HISS predicts that Cd on Si's site in alpha-quartz SiO2 in P3221 (net spin 0 μB at charge 0 and 1 μB at charge -1) (remark: it has rearranged away from the named sites; a lower electronic state was found; such values missed their lab check) has a Franck–Condon shift dFC in charge state 0, from the geometry of charge state -1 of 3.77 eV and a Franck–Condon shift dFC in charge state -1, from the geometry of charge state 0 of 5.35 eV. DFT-HSE06 gives V_O in monoclinic hafnia (4-coordinate O site, mean O–Hf bond length 2.20 Å, spin-only moments 1 μB (charge -1) and 2 μB (charge -2)) (remark: the spin is unsure; from an extrapolated curve; such values missed their lab check) a Franck–Condon shift dFC in charge state -2, from the geometry of charge state -1 of 0.64 eV and a S (q = -2, from the q = -1 geometry) of 17. DFT-r2SCAN predicts that As on Si's site in β-Si3N4 in P63/m (net spin 0 μB at charge +1 and 1 μB at charge 0) (remark: one charge is never the lowest (negative U); such values missed their lab check) has a Franck–Condon shift dFC in charge state +1, from the geometry of charge state 0 of 1.53 eV, a S (q = +1, from the q = 0 geometry) of 25, an effective phonon energy at charge +1, +1/0 configuration coordinate of 56 meV, a Franck–Condon shift dFC in charge state 0, from the geometry of charge state +1 of 1.36 eV, a S (q = 0, from the q = +1 geometry) of 24 and an effective phonon energy at charge 0, +1/0 configuration coordinate of 51 meV. DFT-r2SCAN gives S_Si in silicon-I (N↑ − N↓ equivalent to 1 μB at q = +1 and 0 μB at q = 0) (remark: such values missed their lab check) a Franck–Condon shift dFC in charge state +1, from the geometry of charge state 0 of 0.02 eV, a S (q = +1, from the q = 0 geometry) of 0.46, an effective phonon energy at charge +1, +1/0 configuration coordinate of 36 meV, a Franck–Condon shift dFC in charge state 0, from the geometry of charge state +1 of 0.02 eV, a S (q = 0, from the q = +1 geometry) of 0.45 and an effective phonon energy at charge 0, +1/0 configuration coordinate of 36 meV. DFT-HSE06 gives Hg_Ga in wurtzite gallium nitride (N↑ − N↓ equivalent to 2 μB at q = +1 and 1 μB at q = 0) (remark: such values missed their lab check) a Franck–Condon shift dFC in charge state +1, from the geometry of charge state 0 of 0.33 eV, a S (q = +1, from the q = 0 geometry) of 12, an effective phonon energy at charge +1, +1/0 configuration coordinate of 18 meV, a Franck–Condon shift dFC in charge state 0, from the geometry of charge state +1 of 0.42 eV, a S (q = 0, from the q = +1 geometry) of 14 and an effective phonon energy at charge 0, +1/0 configuration coordinate of 22 meV. DD-r²SCAN predicts that Bᵢ in zinc-blende SiGe (atomically ordered alloy, net magnetization 0 μB/cell (q = +1), 1 μB/cell (q = 0), metastable structure at q = 0) (remark: one charge is never the lowest (negative U); from an extrapolated curve; such values missed their lab check) has a Franck–Condon shift dFC in charge state 0, from the geometry of charge state +1 of 0.61 eV and a S (q = 0, from the q = +1 geometry) of 36. DFT-r2SCAN gives interstitial O in InGaZnO4 in P2/m (with its cations ordered, net spin 0 μB at charge +2 and 1 μB at charge +1) (remark: one charge would lose its carrier to a band; from an extrapolated curve; such values missed their lab check) a Franck–Condon shift dFC in charge state +2, from the geometry of charge state +1 of 0.49 eV and a Franck–Condon shift dFC in charge state +1, from the geometry of charge state +2 of 3.51 eV. HISS gives P_O in alpha-aluminum oxide (N↑ − N↓ equivalent to 0 μB at q = +5 and 1 μB at q = +4) (remark: it has rearranged away from the named sites; an unsure charge correction; such values missed their lab check) a Franck–Condon shift dFC in charge state +5, from the geometry of charge state +4 of 1.45 eV, a S (q = +5, from the q = +4 geometry) of 21, an effective phonon energy at charge +5, +5/+4 configuration coordinate of 61 meV, a Franck–Condon shift dFC in charge state +4, from the geometry of charge state +5 of 1.38 eV, a S (q = +4, from the q = +5 geometry) of 20 and an effective phonon energy at charge +4, +5/+4 configuration coordinate of 61 meV. DFT-r2SCAN gives C_O in β-gallium(III) oxide (3-coordinate O site, mean O–Ga bond length 1.87 Å, spin-only moments 0 μB (charge 0) and 1 μB (charge -1)) (remark: such values missed their lab check) a Franck–Condon shift dFC in charge state 0, from the geometry of charge state -1 of 1.41 eV. DD-r²SCAN gives Cd_Si in 4H-silicon carbide in P6₃mc (at the h site of Si, total magnetic moment 1 μ_B for q = -1 and 0 μ_B for q = -2) (remark: such values missed their lab check) a Franck–Condon shift dFC in charge state -1, from the geometry of charge state -2 of 0.31 eV, a S (q = -1, from the q = -2 geometry) of 4.8, an effective phonon energy at charge -1, -1/-2 configuration coordinate of 56 meV, a Franck–Condon shift dFC in charge state -2, from the geometry of charge state -1 of 0.35 eV, a S (q = -2, from the q = -1 geometry) of 5.0 and an effective phonon energy at charge -2, -1/-2 configuration coordinate of 61 meV.